CsGaS2-mC16 [C2/c], neutral Ga vacancy, 32-atom cell, from the pure elements / DFT (PBEsol) (remark: doubtful: it includes the strain energy of another functional's geometry) / formation energy E_f: 4.10 eV
WGeSi [Pm], neutral vacancy on the tungsten sublattice (VW) (site 4 of 4), 24-atom supercell, elemental reference states / DFT (PBE) / formation energy E_f: 1.84 eV
BaSr2Ti3O9 [P-3m1], neutral vacancy on the oxygen sublattice (VO) (site 2 of 2), 30-atom supercell, elemental reference states / DFT (r2SCAN) / formation energy E_f: 5.78 eV
D022-TiGa3, neutral vacancy on the gallium sublattice (VGa) (site 2 of 2), 36-atom supercell, Ti-rich conditions / DFT (PBEsol) / formation energy E_f: 1.29 eV
ordered Hf0.75Zr0.25 [Pmm2], neutral hafnium-on-zirconium antisite defect (HfZr), 32-atom supercell, Hf-rich conditions / DFT (PBEsol) / formation energy E_f: 0.00 eV
NbMoS2Se2 [P-6m2], neutral vacancy on the selenium sublattice (VSe), 24-atom supercell, elemental reference states / DFT (LDA) (remark: doubtful: it includes the strain energy of another functional's geometry) / formation energy E_f: 3.25 eV
perovskite potassium trifluoromagnesate, neutral lithium interstitial (Li_i), 40-atom supercell, elemental reference states / DFT (r2SCAN) / formation energy E_f: 3.80 eV
Ga2Al2N2AsP [P2], neutral oxygen interstitial (O_i), 32-atom supercell, elemental reference states / DFT (r2SCAN) / formation energy E_f: -1.08 eV
cubic lanthanum(III) oxide, neutral vacancy on the oxygen sublattice (VO), 40-atom supercell, La-rich conditions / PET-OMat-S (machine-learned potential) / formation energy E_f: 0.19 eV
TaSnSe4 [P-3m1], neutral selenium-on-tin antisite defect (SeSn), 24-atom supercell, elemental reference states / r²SCAN+rVV10 (remark: doubtful: it includes the strain energy of another functional's geometry) / formation energy E_f: 1.74 eV
In2AlNAs2 [Imm2], neutral Al vacancy, 30-atom cell, from the pure elements / DFT (LDA) (remark: doubtful: it includes the strain energy of another functional's geometry) / formation energy E_f: 2.71 eV
Na2Al2SiGe [P4mm], neutral sodium-on-germanium antisite defect (NaGe), 24-atom supercell, elemental reference states / DFT (PBE) / formation energy E_f: 1.95 eV
orthorhombic silicon(IV) selenide, neutral vacancy on the silicon sublattice (VSi), (100) biaxial strain ε = +1.5%, 36-atom cell, Se-rich limit / rev-vdW-DF2 / formation energy E_f: 2.26 eV
Au4In7Sb [Amm2], neutral In vacancy (site 2 of 5), 24-atom cell, from the pure elements / DFT (PBEsol) / formation energy E_f: 0.95 eV
Sc3InN4 [Pm-3m], neutral In-on-Sc antisite, 32-atom cell, from the pure elements / DFT (PBE) / formation energy E_f: 4.51 eV
Pt3SSe5 [P3m1], neutral vacancy on the selenium sublattice (VSe) (site 1 of 5), 36-atom supercell, elemental reference states / PBE+D3(BJ) / formation energy E_f: 2.03 eV